First-principles data

When Geᵢ× in hexagonal AsGeLa₂Ni₂ (P6̄m2) (simulation box of 24 atoms) is calculated with DFT-r2SCAN, the density of states within about 0.4 eV of the Fermi level is 0.525 states/eV per atom.
When V(Mo)× in hexagonal Mo₂S₈SnTa (P6̄m2) (simulation box of 36 atoms) is calculated with DFT (LDA), the density of states within about 0.4 eV of the Fermi level is 0.288 states/eV per atom.
We ran DFT-r2SCAN on trigonal Cr₂FeO₈Sr (P3̄m1) and found that its density of states within about 0.4 eV of the Fermi level is 0.256 states/eV per atom, its spin polarisation near the Fermi level is -99.24 % and its largest spin moment on one atom is 3.783 μB.
When V(Ta)× (site 2 of 2) in orthorhombic C₄HfTa₃ (Cmmm) (simulation box of 32 atoms) is calculated with DFT-PBEsol, the density of states within about 0.4 eV of the Fermi level is 0.251 states/eV per atom.
When monoclinic AuCdTi₂ (P2₁/m) is calculated with DFT (LDA), the density of states within about 0.4 eV of the Fermi level is 0.800 states/eV per atom.
We ran DFT-r2SCAN on Nb(W) in monoclinic Ta₂W (C2/m) (1 of 12 replaced) and found that its density of states within about 0.4 eV of the Fermi level is 0.956 states/eV per atom.
We ran DFT-PBEsol on V(O)× (site 4 of 5) in α-FeMoO₄ (simulation box of 24 atoms) and found that its density of states within about 0.4 eV of the Fermi level is 0.431 states/eV per atom, its spin polarisation near the Fermi level is -93.54 %, its net spin moment of the cell is 14 μB and its largest spin moment on one atom is 3.323 μB.
When Rhᵢ× in trigonal Ga₅RhZr₃ (P31m) (simulation box of 27 atoms) is calculated with HISS, the density of states within about 0.4 eV of the Fermi level is 0.275 states/eV per atom.